First-principles data

Q: What does r²SCAN+rVV10 give for Ca2YAgSe4 in Cmmm, orthorhombic?
A: The lowest optical phonon frequency is 30 cm^-1, the highest zone-centre vibrational frequency including the LO shift is 256 cm^-1 and the vibrational frequency of silver moving in phase with its own copies is 40 cm^-1.

Q: What does r²SCAN+rVV10 give for CsLuF4 in Cmcm, orthorhombic?
A: The lowest optical phonon frequency is 44 cm^-1, the highest zone-centre vibrational frequency including the LO shift is 544 cm^-1 and the summed width of the hyperbolic frequency windows is 153 cm^-1.

Q: What does r²SCAN+rVV10 give for RbLiSe in P4/nmm?
A: The lowest optical phonon frequency is 69 cm^-1, the highest zone-centre vibrational frequency including the LO shift is 381 cm^-1 and the summed width of the hyperbolic frequency windows is 95 cm^-1.

Q: What does r²SCAN+rVV10 give for K2Ti2O5 in C2/m, monoclinic?
A: The lowest optical phonon frequency is -8 cm^-1 and the highest zone-centre vibrational frequency including the LO shift is 941 cm^-1.

Task: estimate the r²SCAN+rVV10 result for Ra2SrI6 in I4/mmm, tetragonal.
Answer: lowest optical phonon frequency 22 cm^-1 and highest vibrational frequency 121 cm^-1

Q: What does r²SCAN+rVV10 give for Ba2HgO3 in Immm?
A: The lowest optical phonon frequency is -129 cm^-1 and the highest zone-centre vibrational frequency including the LO shift is 508 cm^-1.

Task: estimate the r²SCAN+rVV10 result for NaClO2 in C2/c, monoclinic.
Answer: lowest optical phonon frequency 82 cm^-1, highest zone-centre vibrational frequency including the LO shift 906 cm^-1, summed width of the hyperbolic frequency windows 226 cm^-1 and lowest polar phonon frequency 169 cm^-1

Q: What does r²SCAN+rVV10 give for cotunnite-type BaBrCl?
A: The lowest optical phonon frequency is 52 cm^-1 and the highest vibrational frequency is 224 cm^-1.

Q: What does r²SCAN+rVV10 give for KNbB2O6 in Cc, monoclinic?
A: The lowest optical phonon frequency is 67 cm^-1, the highest zone-centre vibrational frequency including the LO shift is 1507 cm^-1, the summed width of the hyperbolic frequency windows is 732 cm^-1 and the lowest polar phonon frequency is 68 cm^-1.

Q: What does r²SCAN+rVV10 give for PbY2Br4Cl4 in C2/m, monoclinic?
A: The lowest optical phonon frequency is 26 cm^-1, the highest zone-centre vibrational frequency including the LO shift is 285 cm^-1, the summed width of the hyperbolic frequency windows is 138 cm^-1 and the lowest polar phonon frequency is 63 cm^-1.

Task: estimate the r²SCAN+rVV10 result for La2AsO4(N3) in P-1, triclinic.
Answer: lowest optical phonon frequency 61 cm^-1, highest zone-centre vibrational frequency including the LO shift 2237 cm^-1, summed width of the hyperbolic frequency windows 566 cm^-1 and lowest polar phonon frequency 61 cm^-1

Task: estimate the r²SCAN+rVV10 result for K6PdTe2 in P-62m, hexagonal.
Answer: lowest optical phonon frequency 47 cm^-1 and highest zone-centre vibrational frequency including the LO shift 150 cm^-1

Task: estimate the r²SCAN+rVV10 result for ordered TlI0.5Cl0.5 in Fm-3m, cubic.
Answer: lowest optical phonon frequency 39 cm^-1 and highest zone-centre vibrational frequency including the LO shift 126 cm^-1

Q: What does r²SCAN+rVV10 give for La2SnSe4 in I212121, orthorhombic?
A: The lowest optical phonon frequency is -20 cm^-1 and the highest zone-centre vibrational frequency including the LO shift is 203 cm^-1.

Task: estimate the r²SCAN+rVV10 result for PdP4S5 in P42/mnm, tetragonal.
Answer: lowest optical phonon frequency 21 cm^-1 and highest zone-centre vibrational frequency including the LO shift 500 cm^-1

Q: What does r²SCAN+rVV10 give for Li2SnF6 in P-31m, trigonal?
A: The lowest optical phonon frequency is 177 cm^-1, the lowest polar phonon frequency is 187 cm^-1 and the spectral width with ε′ < 0 between 30 and 330 cm⁻¹ is 18 cm^-1.